According to r²SCAN, Ag10Te4Br3 (No. 63) has a fraction of the positive contribution to thermal expansion canceled by modes with negative Grüneisen parameters at 300 K (r2SCAN) of 0.0 % and a minimum axial CTE at 300 K (r2SCAN) of -2.1 ×10⁻⁶ K⁻¹.
At the r²SCAN level, NaBaIrH6 (No. 216) shows a fraction of the positive contribution to thermal expansion canceled by modes with negative Grüneisen parameters at 300 K (r2SCAN) of 0.0 %.
At the r2SCAN+rVV10 level, K2LiGaBi2 (No. 72) shows a fraction of the positive contribution to thermal expansion canceled by modes with negative Grüneisen parameters at 300 K (r2SCAN) of 0.0 % and an adiabatic temperature rise per unit pressure at 300 K from dispersion-corrected r2SCAN of 18.2 K/GPa.